Computed values

MgIrLi₂ (F4̄3m, no. 216) | PET-MAD-S 1.6 (machine-learned potential) | enthalpy of formation -0.15 eV/atom
Zr₃ScPt₄Pd₈ (I4/mmm, no. 139) | GGA-PBEsol | enthalpy of formation -0.96 eV/atom
Mg₄La₄CdAg₃In₄ (P4̄3m, no. 215) | PET-OMat-S (machine-learned potential) | enthalpy of formation -0.38 eV/atom
In₄S₄SeTe (C2/m, no. 12) | GGA-PBEsol | enthalpy of formation -0.19 eV/atom
SrZn₂Ga₂ (P4/nmm, no. 129) | GGA-PBEsol | enthalpy of formation -0.37 eV/atom
Sc₂SbSe (R3̄m, no. 166) | HSE06 hybrid DFT | enthalpy of formation -1.44 eV/atom
TiMoReTe6 (Cm) | PET-OMat-S (machine-learned potential) (remark: doubtful: it includes the strain energy of another functional's geometry) | enthalpy of formation -0.27 eV/atom
KNa2YCl6 (R3) | DFT-LDA | enthalpy of formation -2.22 eV/atom